DFT results

Compound; Symmetry; Case; Theory; Remark; Result
Ir; Fm-3m; interstitial H at the 1/2⟨110⟩ 60° dislocation, Burgers vector 1/2⟨110⟩, line along ⟨110⟩, glide plane (111), one defect per 8.1 Å of line; PBEsol; the same calculation in r2SCAN missed its lab check in other metals; binding energy to the dislocation (positive = attractive) 0.51 eV
substitutional C at the Ta site 4.2 Å below the Si-terminated TaSi₂(101̄2) surface; -; C displaced from the lattice site after relaxation; rev-vdW-DF2; "a host atom moved far off its site; metastable, as the impurity lies lower away from the site"; "height h of C above the top atoms of the bare surface -2.92 Å; off-centre displacement of the carbon atom 1.45 Å; shortest C–Si distance 1.89 Å; shortest C–Ta distance 2.04 Å; net Bader charge of C -2.13 e; largest shift in a host atom's position 1.26 Å"
rutile tin dioxide; P4₂/mnm, #136; Ni_Sn; r2SCAN with HSE06 band edges; "a further charge may be stable; a charge may not be stable; this method missed its lab check"; lowest stable charge state q -2 e
the aqueous cleavage of the Si-H bond of Si(GeH3)2(SiH3)-H (a cluster model of SiGe) by F⁻; -; 3 further explicit waters, etchant at 1 mol/L, associative path; ωB97M-V/SMD//B3LYP-D4; this method missed its lab check; "complexation free energy at 25 °C (reactant complex minus separated reactants) 36.0 kJ/mol; first transition-state free energy referenced to the reactants at infinite separation (silicon–fluorine bond formation, 25 °C) 55.1 kJ/mol; ΔG(INT) vs. separated reactants (adduct, 25 °C) 50.0 kJ/mol; Gibbs free energy of TS2 (Si–H bond cleavage with H transfer) relative to the separated reactants at 25 °C 130.0 kJ/mol; ΔG_PC relative to isolated reactants (T = 25 °C) -6.5 kJ/mol"
H-terminated Si₀.₅Ge₀.₅(001)-(2×1), pseudomorphically strained to Si (−2.0%); -; reaction H* + H* → H2(g) (recombinative desorption) at neighbouring atoms of two dimers in one row (Ge-H and Ge-H), surface supercell of 2.36 nm²; rev-vdW-DF2//r2SCAN+rVV10; "not checked against measurements; its electronic state is in doubt; one random arrangement of the alloy"; "ΔE(ads. products), pre-desorption reaction energy 1.43 eV; product desorption energy 0.13 eV"
gas-phase reaction GeCl2(PH3) → GeCl2 + PH3; -; -; CCSD(T)//PBE0-D3(BJ); not checked against measurements; bond-breaking enthalpy at 298 K 33.9 kJ/mol
α-quartz silica; P3₂21, #154; Hf_Si-P_Si, charge +1, atom: Hf with 4 O at 1.90 to 2.00 Å, part of the defect; HSE06 ΔSCF on r2SCAN geometries; "such values missed their lab check, which had only other elements; the frozen core may make Hf's shifts 10 to 20% too large"; Hf 4f core-level binding energy shift relative to substitutional Hf on the Si site in charge state 0 1.26 eV
wurtzite ZnO with Mg on 16.7% of the cation sites; -; (0001) film at +3% biaxial strain, one quasi-random Zn40Mg8O48 cell; LDA; not checked against measurements; c-axis longitudinal acoustic velocity with piezoelectric stiffening 6.05 km s⁻¹
ion-pair production in the gas phase (e + Fe(CO)₄(NH₃) → NH₃⁺ + Fe(CO)₄⁻ + e); -; -; PBE0-D3(BJ)//ωB97X-D3(BJ); "not checked against measurements; the double hybrid and the other functionals disagree"; thermochemical threshold E_th(0 K) 8.75 eV
InGaZnO₄ in the amorphous state; -; "O atom (bonded to 1 In, 1 Ga and 2 Zn; 2.97 Å from the defect) at an O vacancy (charge 0; the missing O was bonded to 1 In and 2 Zn; nearest metals Zn at 1.9 Å, In at 1.9 Å, Zn at 2.3 Å, Ga at 2.8 Å and Ga at 3.0 Å)"; HSE06 on r2SCAN geometries; "such values missed their lab check; a learned potential made the glass"; C_Q(¹⁷O) -3.01 MHz
Si–O bond cleavage in Si(OH)F₂-OSiH₃ (a cluster model of SiO₂) by F⁻ in aqueous solution; -; associative attack at 1 molar etchant, with 3 more water molecules included explicitly; DLPNO-CCSD(T)/CBS//B3LYP-D4 plus ωB97M-V/SMD solvation; this method missed its lab check; "ΔG‡(25 °C, largest rise from reactants or any earlier minimum) 81.4 kJ/mol; log₁₀(k_TST/s⁻¹) per bond (25 °C, [etchant] = 1 M) -1.5"
4H-silicon carbide; -; P_Si-V_Si, 4H polytype, charge 0, spin 3/2, on the hexagonal site of Si and the quasi-cubic site of Si, about Cs symmetry, nucleus: Si with 4 C at 1.83 to 1.91 Å, 1.83 Å from the atom with the most spin; r2SCAN on HSE06 geometries; the isotropic part lacks core polarization; "isotropic ²⁹Si hyperfine parameter A_iso 10.2 MHz; ²⁹Si dipolar hyperfine coupling T (A∥ = a_iso + 2T) -0.17 MHz"